SiO2 on Si(001) (model 3), Si atom (bonded to 1 H at 1.50 Å and 4 O at 1.68 to 1.76 Å; bonded to the added H; 3.2 Å into the amorphous SiO2 from the interface) at interstitial H (charge -1; 4.5 Å into the amorphous SiO2 from the interface) in a stack by HSE06 (remark: one small model of the interface) → q_IAO(Si) in the ground state 1.53 e
Nb (Im-3m), freestanding 0.48-nm-thick (111)-oriented thin film, 5-layer slab by r2SCAN (remark: not checked against measurements) → per-atom excess energy E_exc vs. bulk (0 K) 1.181 eV/atom, excess energy normalized by the nominal surface area at 0 K 2.48 J m⁻²
the reaction SiI3OCH(CH2N(CH3)2)(CH3)* → dmap* + SiI3* on Si-terminated NiSi2(111), dmap: 1-dimethylamino-2-propoxide by r2SCAN+rVV10//rev-vdW-DF2 (remark: the same calculation in rev-vdW-DF2 missed its lab check; only an estimate, as no saddle converged) → energy barrier for the surface reaction from the adsorbed initial state 0.32 eV, transition-state energy relative to the gas-phase reactant -1.16 eV
fluorinated α-Al2O3(0001), with 15.3 F per nm², reaction Al* + 3 F* + Zn(C2H5)2(g) → Al vacancy + AlF2(C2H5)(g) + ZnF(C2H5)(g) at a top Al atom (originally bonded to 3 O and 3 F), 1.37 nm² cell by rev-vdW-DF2//r2SCAN+rVV10 (remark: r2SCAN+rVV10 missed its lab check on which materials etch) → overall reaction energy, normalised to the number of atoms removed 4.50 eV
thermal ALD of CuAl2 on Al-terminated θ-CuAl2(001) from [CuI]3, then AlH(CH3)2, doses: 10 Pa for 2 s then 100 Pa for 10 s, with 5 s purges by a mean-field microkinetic model on r2SCAN+rVV10//rev-vdW-DF2 (worse than guessing on published processes) (remark: this model missed its lab check; growth from the precursor alone may be false; saturation is unsure, as dense layers rebuild the surface; unlimited, CVD-like growth from an endless supply of gas, off the film's composition; the amount may depend on the film's assumed reach; the co-reactant alone keeps depositing its own metal) → net growth per cycle (GPC) of Al at 100 °C 900 atoms/nm², net growth per cycle (GPC) of Cu at 100 °C 36 atoms/nm²
Ge(SiH3)(OH)2-SiH3 + H2O2 reaction in water (Ge–Si bond oxidation, cluster model of SiGe), microsolvated by 6 additional H2O, c(etchant) = 1 mol/L, oxidation in multiple steps by ωB97M-V/SMD//B3LYP-D4 (remark: this method missed its lab check; no saddle was found, so a constrained structure stands in for it) → Gibbs free energy change ΔG on going from the separated reactants to the second TS (Ge–Si scission) at 25 °C 44.9 kJ mol⁻¹
gaseous WSCl, name: chlorosulfidotungsten by ωB97M-V//ωB97X-D3(BJ) → E(cation, optimized) − E(cation, neutral geometry) -0.71 eV
(Pb, Ta) co-doped anatase TiO2 (1 Pb_Ti + 2 Ta_Ti in 8 f.u.), lowest-energy configuration found, zero stress, space group P2 by r2SCAN+rVV10 (remark: not checked against measurements) → mean Ti–X distance (X = bonded atom) 1.917 angstrom, effective number of nearest neighbors around Ti 5.3, mean Ta–X distance (X = bonded atom) 1.972 angstrom, effective number of nearest neighbors around Ta 5.9, mean Pb–X distance (X = bonded atom) 2.495 angstrom, effective number of nearest neighbors around Pb 5.9